DFT results

At the r²SCAN with HSE06's shift level, amorphous Se₅₇Ge₃₁S₁₂ (remark: a learned potential made the glass) shows a refractive index at 1550 nm of 2.370.
At the r²SCAN with HSE06's shift level, amorphous As40Ge20Se40 (remark: a learned potential made the glass) shows a refractive index at 1550 nm of 3.084.
According to r²SCAN with HSE06's shift, amorphous Sb59Te41 (remark: a learned potential made the glass) has a refractive index at 1550 nm of 5.616.
According to r²SCAN with HSE06's shift, amorphous Ge₄₆Se₃₅As₁₉ (remark: a learned potential made the glass) has a refractive index at 1550 nm of 3.880.
At the r²SCAN with HSE06's shift level, amorphous Se₉₃Ge₇ (remark: a learned potential made the glass) shows a refractive index at 1550 nm of 2.561.
At the r²SCAN with HSE06's shift level, amorphous Ge27Sb20As13Se40 (remark: a learned potential made the glass) shows a refractive index at 1550 nm of 3.977.
According to r²SCAN with HSE06's shift, amorphous Se₃₂Ge₃₁As₁₉Te₁₈ (remark: a learned potential made the glass) has a refractive index at 1550 nm of 3.495.
At the r²SCAN with HSE06's shift level, amorphous Ge10Te77Se13 (remark: a learned potential made the glass) shows a refractive index at 1550 nm of 4.298.
At the r²SCAN with HSE06's shift level, amorphous Te₆₀Se₃₅As₅ (remark: a learned potential made the glass) shows a refractive index at 1550 nm of 4.343.
According to r²SCAN with HSE06's shift, amorphous Ge23Sb8Se49Te20 (remark: a learned potential made the glass) has a refractive index at 1550 nm of 2.990.
According to r²SCAN with HSE06's shift, amorphous Ge₄₈Te₃₂Se₂₀ (remark: a learned potential made the glass) has a refractive index at 1550 nm of 4.297.
At the r²SCAN with HSE06's shift level, amorphous Te₅₂Se₂₆Ge₂₂ (remark: a learned potential made the glass) shows a refractive index at 1550 nm of 3.596.
According to r²SCAN with HSE06's shift, amorphous Ge₄₆Te₃₈Sb₁₆ (remark: a learned potential made the glass) has a refractive index at 1550 nm of 5.114.
According to r²SCAN with HSE06's shift, amorphous Se₃₉Ge₃₈Sb₂₃ (remark: a learned potential made the glass) has a refractive index at 1550 nm of 4.043.
According to r²SCAN with HSE06's shift, amorphous Te₅₀Ge₁₉Si₁₆Sn₁₅ (remark: a learned potential made the glass) has a refractive index at 1550 nm of 4.272.
According to r²SCAN with HSE06's shift, amorphous As₃₉Se₃₇Sb₂₄ (remark: a learned potential made the glass) has a refractive index at 1550 nm of 3.976.